crystal; case; functional; remark; molecular ΔE_ads (negative for binding) [eV]
methylated amorphous SiO2 (a model of SiOCH), with 2.8 Si-CH3 and 1.4 OH per nm²; 1,3-diisopropylimidazol-2-ylidene adsorbed, 1.45 nm² cell; rev-vdW-DF2//r2SCAN+rVV10; "not checked against measurements; one patch of a glass that a learned potential made; the slab may have a lower form"; -0.86
bare ruthenium(0001); "bis(ethylcyclopentadienyl)ruthenium adsorbed on a full inhibitor layer of 1,3-dimethylimidazol-2-ylidene (bound by IMe → C5H7N2* + ½ H2; 3.8 per nm²), 1.57 nm² cell"; optB88-vdW//r2SCAN+rVV10; not checked against measurements; -0.83